Computed values

formula; symmetry; theory; remark; magnetic moment [μB per atom]
Ca5Sb2O2; I4/mmm; HSE06 hybrid DFT; -; 0.00
NaSH; P63mc; r2SCAN+rVV10; -; 0.00
Rb2GeSe3; C2/m; r2SCAN meta-GGA; -; 0.00
Mg2Ir3Zn; P63/mmc; r2SCAN meta-GGA; the magnetic order is undecided; 0.00
Sr2GeO4; Pna21; r2SCAN meta-GGA; -; 0.00
NaSiBO4; R3c; r2SCAN+rVV10; -; 0.00
SrHgPb; P63mc; DFT-LDA; -; 0.00
Na3ScBr6; C2; r2SCAN+rVV10; -; 0.00
BaCdSiTe4; I-4; r2SCAN+rVV10; -; 0.00
TiSnSb; Fmmm; r2SCAN meta-GGA; -; 0.00
YScCCl2; P3m1; HSE06+D3; -; 0.00
K4Ge2SiTe6; P1; r2SCAN meta-GGA; -; 0.00